Simulation summary

Formula; Space group; Case; Method; Remark; Result
Bi2GeO5; Cmc21; +2% biaxial strain in the (100) plane; PBEsol; -; "hole effective mass (harmonic mean over directions) 1.476 mₑ; strain energy 3.334 meV/atom; avg. in-plane stress (+ = tension) 2.029 GPa"
monoclinic C5H5FBrN; #11; under 1.5 GPa pressure; r2SCAN+D4; doubtful; hole effective mass (harmonic mean over directions) 1.976 mₑ
rhombohedral YSc5AlN7; #160; -; r2SCAN; -; hole effective mass (harmonic mean over directions) 0.405 mₑ
orthorhombic MgCdSe2; #38; -; r2SCAN; -; "hole effective mass (harmonic mean over directions) 0.734 mₑ; Hill shear modulus 10.59 GPa; E_VRH 28.09 GPa; isotropic Poisson ratio (VRH) 0.327; longitudinal sound velocity vl (polycrystalline) 3.110 km/s"
triclinic C7H7IN2O; #2; -; r2SCAN+D3(BJ); doubtful; hole effective mass (harmonic mean over directions) 3.104 mₑ
tetragonal Zn2Hg3Te5; #119; -; TASK; -; hole effective mass (harmonic mean over directions) 0.126 mₑ
monoclinic Ag2Al2S3Te; #5; uniaxial strain ∥ [001]: +1.6%; r2SCAN; doubtful; hole effective mass (harmonic mean over directions) 1.290 mₑ
tetragonal SrGeS2; #123; -; LAK; -; hole effective mass (harmonic mean over directions) 0.146 mₑ
orthorhombic MgSnZn2O4; #25; -; WC; doubtful; hole effective mass (harmonic mean over directions) 0.778 mₑ
orthorhombic BaScCuSe3; #63; uniaxial strain ∥ [100]: +1.5%; r2SCAN; -; "hole effective mass (harmonic mean over directions) 0.478 mₑ; strain energy 1.574 meV/atom; σ (uniaxial, tension positive) 1.443 GPa"
monoclinic C14H24Ge2; #12; -; r2SCAN; doubtful; hole effective mass (harmonic mean over directions) 2.866 mₑ
tetragonal LiCaBN2; #119; -; HSE06; doubtful; hole effective mass (harmonic mean over directions) 2.953 mₑ
Cu2ZnSiTe3S; Pc; -; PBEsol; -; hole effective mass (harmonic mean over directions) 0.251 mₑ
monoclinic Sr2BiAsO2Te3; #8; -; r2SCAN; -; hole effective mass (harmonic mean over directions) 0.248 mₑ
InAlWO6; P-31c; -; PBEsol; -; hole effective mass (harmonic mean over directions) 1.743 mₑ
rhombohedral HfSnPtSe6; #146; under 1 GPa pressure; rev-vdW-DF2; doubtful: the gap is so narrow that the bands may be inverted; hole effective mass (harmonic mean over directions) 0.337 mₑ